Calculated properties

K2P (R-3m); HSE06; calculated band gap: 0.70 eV
Ni2Rh2O5 (P1); r2SCAN+U; net moment: 0.00 μB per atom
Cu2RhIrRe2S8 (100) surface (I-42m); r2SCAN; ionization potential: 4.81 eV
Cu2SiO3(SeO3) (P1); r2SCAN+rVV10; energy of formation: -1.45 eV per atom
wurtzite-derived Mg2SbN3; r2SCAN; bulk modulus: 125 GPa
NiSi(BO3)2 (R-3); HSE06 (remark: the magnetic order is undecided); net moment: 0.20 μB per atom
Sc3ZrO5N (I212121); r2SCAN+rVV10; volume: 12.1 Å³ per atom
AlO(NO3) (Pca21); r2SCAN+rVV10; density: 2.78 g/cm³; energy above competing phases: 8 meV/atom; cohesive energy: 4.84 eV/atom
K2TiO3 (Cmcm); r2SCAN+rVV10; volume: 15.6 Å³ per atom
LiFeSe2 (P-42m); r2SCAN+rVV10; net moment: 0.00 μB per atom
Tb6CrTe2 (P-62m), double counting: fixed, bands: r2scan, kelvin: 600; r2SCAN+DMFT at 600 K with a fixed double counting, paramagnetic (remark: 4f levels left out; 4f moments left out); paramagnet's gap by DMFT: 0.0 eV; lasting local moment by DMFT: 2.07 μB; instantaneous local moment by DMFT: 2.89 μB
Co2MnWO6 (R3); r2SCAN+U; density: 6.86 g/cm³; energy above competing phases: 43 meV/atom
TiMn3C (P4/nmm); r2SCAN; bulk modulus: 111 GPa
TaNb2C3 (C2/m); r2SCAN; shear modulus: 220 GPa; Young's modulus: 537 GPa
Ti7Ge (Pnma); r2SCAN (remark: the magnetic order is undecided); largest atomic moment: 0.31 μB; magnetisation: 0.06 T; size of the spin polarisation at Fermi level: 5 %; lead of parallel spins over the best other order: 0.0 meV per magnetic atom
Sn4C (P21/m); r2SCAN; volume: 30.7 Å³ per atom
Cu3Sn2O5 (C2/m); r2SCAN+rVV10; density: 7.18 g/cm³; energy above competing phases: 150 meV/atom; cohesive energy: 4.54 eV/atom; states at Fermi level: 0.15 per eV per atom
ZnHfN2 (Pca21); r2SCAN; volume: 14.5 Å³ per atom
SrVO3F (Pnma); r2SCAN+rVV10; energy of formation: -3.22 eV per atom
Ir2WO6 (P42/mnm); HSEsol; calculated band gap: 0.66 eV
Ti4In3B2 (C2/m); r2SCAN (remark: the magnetic order is undecided); net moment: 0.00 μB per atom
Au4MoO4 (Pca21); r2SCAN; density: 11.84 g/cm³; energy above competing phases: 37 meV/atom; cohesive energy: 4.32 eV/atom; states at Fermi level: 0.22 per eV per atom
NiFeHTeO6 (P21); r2SCAN+U; energy of formation: -1.30 eV per atom
Ga2RuO6 (C2/m); r2SCAN (remark: the magnetic order is undecided); largest atomic moment: 1.12 μB; magnetisation: 0.00 T